First-principles data

Calculations on ZnCd7S8 [Imm2] with DFT (LDA) yield a calculated gap between filled and empty levels of 0.045 eV.
Calculations on the point defect Al_Ga (site 6 of 6) in Ga6NP2As3 [Pm] (1-in-12 replacement) with DFT-r2SCAN yield a calculated gap between filled and empty levels of 0.000 eV.
Calculations on Co substituting for Nb in Nb3Al2C [P4132] (1 in 12) with r2SCAN+rVV10 yield a calculated gap between filled and empty levels of 0.000 eV.
Calculations on the point defect Cl_S (site 1 of 2) in Cd5S3Se2 [Immm] (1-in-9 replacement) with DFT (LDA) yield a calculated gap between filled and empty levels of 0.000 eV.
With optB88-vdW, we obtain for a neutral Te interstitial in Cd3Hg2ZnTe6 [Pm] (24-atom cell) (remark: doubtful: the cell, or its vacuum, may be too small for this result) a calculated gap between filled and empty levels of 0.000 eV.
Calculations on Fe substituting for Ni in Mg4NiO5 [C2/m] (1 in 5) with DFT-HSE06 yield a calculated gap between filled and empty levels of 3.308 eV, a net spin moment of the cell of 12 μB and a largest spin moment on one atom of 3.642 μB.
Calculations on the point defect In_P[0] (next to 1 Al and 3 In) in Al3InP3As [R3m] (32-atom supercell) with DD-PBE0 yield a calculated gap between filled and empty levels of 0.000 eV.
With DFT (LDA), we obtain for the point defect Sn_Si (site 5 of 8) in GeSi8C [Cm] (doped with 6.25% tin) a calculated gap between filled and empty levels of 0.000 eV.
Calculations on the point defect Hg_Ga (site 2 of 2) in Ga4CaO7 [C2/c] (1-in-8 replacement) with M06-2X yield a calculated gap between filled and empty levels of 4.521 eV, a net spin moment of the cell of 1 μB and a largest spin moment on one atom of 0.655 μB.
Calculations on the point defect O_N (site 7 of 7) in AlGa3B3N7 [R3m] (doped with 14.3% oxygen) with B1WC yield a calculated gap between filled and empty levels of 0.706 eV, a net spin moment of the cell of 1 μB and a largest spin moment on one atom of 0.202 μB.
Calculations on the point defect V_K[0] (8-fold site) in PbK4F6 [R-3c] (44-atom supercell) with CAM-B3LYP (remark: doubtful: the cell's symmetry or starting geometry may have kept it from a lower structure) yield a calculated gap between filled and empty levels of 0.889 eV and a largest spin moment on one atom of 0.120 μB.
Calculations on the point defect Cl_O in InRuBa2O6 [Fm-3m] (1-in-18 replacement) with DFT-HSE06 (remark: not the ground state) yield a calculated gap between filled and empty levels of 1.425 eV, a net spin moment of the cell of 8 μB and a largest spin moment on one atom of 1.820 μB.